Computed values

Within optPBE-vdW, TiFe2Co5 (I4/mmm) (remark: doubtful: it includes the strain energy of another functional's geometry) is found to have a ΔHf of -0.10 eV per atom.

Ga incorporated on the Si sublattice in ordered ZnSn0.5Si0.5N2 (Pmn21) (1 in every 4 substituted) was studied in DFT (r2SCAN), where its substitutional energy equals 3.71 eV.

Within MACE-MPA-0 (machine-learned potential), a neutral Ge monovacancy (site 4 of 4) in ordered Sn0.25Si0.25Ge0.5 (Pmc21) (32-atom supercell, elemental reference states) is found to have an E_form of 1.04 eV.

The (010) surface of Sc2InN3 (Pmmn) (4.5 Å film) was studied in MACE-MPA-0+D3(BJ) (machine-learned potential), where its surface energy γ equals 1.39 J m-2.

TaSn2S6 (C2/m) was studied in DFT (LDA) (remark: doubtful: it includes the strain energy of another functional's geometry), where its ΔHf equals -0.69 eV per atom.

A neutral Cu monovacancy (6-fold site) in YCu4Ga (Cmmm) (36-atom supercell, elemental reference states) was studied in mBEEF (remark: doubtful: it includes the strain energy of another functional's geometry), where its E_form equals 0.93 eV.

A neutral S monovacancy (site 3 of 7) in Mg2Zn5S7 (R3m) (42-atom supercell, elemental reference states) was studied in PET-OMat-S (machine-learned potential), where its E_form equals 3.74 eV.

Within PET-MAD-S 1.6 (machine-learned potential), MgLaZn2In (I-4m2) is found to have an average volume per atom of 22.0 Å³ per atom.

AgSn2Sb (R-3m) was studied in PET-OMat-S (machine-learned potential) (remark: without LO-TO splitting), where its highest optical phonon frequency at Γ equals 107 1/cm.

The (10-10) surface of Ca2CdO3 (P-3m1) (8.8 Å film) was studied in DFT (LDA), where its E_vac − E_VBM equals 3.54 eV.

Within DFT-PBEsol, the (010) surface of Cd2HgSSe2 (Cmc21) (3.7 Å film) is found to have an E_vac − E_VBM of 5.53 eV.

Within PET-MAD-S 1.6 (machine-learned potential), ZrTiGe (P-62m) is found to have an average volume per atom of 18.3 Å³ per atom.

Within DFT-PBEsol, Zr incorporated on the Nb sublattice (14-fold site) in ordered Ta0.5Nb0.5W1.75Mo0.25 (P3m1) (1 in every 6 substituted) is found to have a substitutional energy of 0.55 eV.

Within r2SCAN+SOC, the Hf2PdH2 (101) surface (I4/mmm) (d_slab = 6.1 Å) (remark: doubtful: it includes the strain energy of another functional's geometry) is found to have a surface energy γ of 1.96 J m-2.

Zn incorporated on the Ga sublattice (site 6 of 6) in Ga6AlP4As3 (Imm2) (1 in every 12 substituted) was studied in DFT-PBEsol, where its computed largest gap near EF equals 1.175 eV and its computed energy of the lowest unoccupied state relative to the highest occupied state equals 0.000 eV.

A sheet of Bi5SbSe2Te7 (Cm) (2 layers) was studied in HSE06+D3, where its energy of cleavage equals 0.27 J m-2.

Within DFT (r2SCAN), Ru2RhAl3 (P-3m1) is found to have a density of states N(E) averaged over approximately EF ± 0.4 eV of 0.529 states/eV per atom.

Ni6Co3Cu2Al (Immm) was studied in DFT-PBEsol, where its density ρ equals 8.829 g/cm³, its mean nearest-neighbour distance equals 2.459 Å, its cell length a equals 3.510 Å, its lattice parameter b equals 6.964 Å, its cell length c equals 10.51 Å and its mean Cu–neighbor distance (12 nearest neighbors) equals 2.470 Å.

Within DFT-PBEsol, Sr5Al6 (P-6m2) is found to have a density of states N(E) averaged over approximately EF ± 0.4 eV of 0.618 states/eV per atom.

Within MGGAC, a 2D slab of HfS2 (R-3m) (number of layers: 2) is found to have an electron affinity (EA) of 5.27 eV.

Zr4CoAg (P4/mcc) was studied in DFT (r2SCAN), where its cell length a equals 6.619 Å and its cell length c equals 5.445 Å.

Ca3FeO4 (Pm-3m) was studied in DFT (r2SCAN), where its density ρ equals 3.915 g/cm³, its mean nearest-neighbour distance equals 2.335 Å, its cell length a equals 4.670 Å, its mean Ca–neighbor distance (6 nearest neighbors) equals 2.335 Å and its mean Fe–neighbor distance (6 nearest neighbors) equals 2.335 Å.

Within DFT (r2SCAN), the Hg3SeTe2 (010) surface (Imm2) (d_slab = 6.8 Å) is found to have a surface energy γ of 0.17 J m-2.

Cu2HgSiS2Se2 (Fmm2) was studied in DFT (r2SCAN), where its conduction-band effective mass equals 0.14 m₀.

the Fe4Pt5Ni4 (101) surface (I4/m) (d_slab = 3.4 Å) was studied in DFT-PBEsol, where its density of states N(E) averaged over approximately EF ± 0.2 eV equals 1.143 states/eV per atom, its near-EF spin polarization equals -63.69 % and its max. atomic spin moment ms equals 3.159 μB.

Within HSE03, ordered W0.5Mo0.5 (R3) is found to have a density of states N(E) averaged over approximately EF ± 0.4 eV of 0.389 states/eV per atom.

Within DFT (r2SCAN), LaYSi2 (Amm2) is found to have a mean Y–neighbor distance (6 nearest neighbors) of 3.095 Å.

Zn incorporated on the Al sublattice in Ir7Al (Fm-3m) (1 in every 4 substituted) was studied in hybrid DFT (HSE06) (remark: doubtful), where its density of states N(E) averaged over approximately EF ± 0.4 eV equals 0.510 states/eV per atom.

Within PBEsol+U+SOC, the (001) surface of Ba2VO4 (I4/mmm) (19.9 Å film) (remark: doubtful: it includes the strain energy of another functional's geometry) is found to have a surface energy γ of 0.36 J m-2.

Co incorporated on the S sublattice (site 3 of 8) in AsS2 (P21) (1 in every 16 substituted) was studied in PET-OMat-S (machine-learned potential) (remark: doubtful: it includes the strain energy of another functional's geometry), where its substitutional energy equals 1.30 eV.

Within DFT (r2SCAN), FePd6Al (P4/mmm) is found to have a density of states N(E) averaged over approximately EF ± 0.4 eV of 0.687 states/eV per atom, a near-EF spin polarization of -17.16 % and a max. atomic spin moment ms of 3.577 μB.

A 2D slab of Hf2TiS5Se (Cm) (1-layer) was studied in rVV10, where its ΔHf equals -1.45 eV per atom.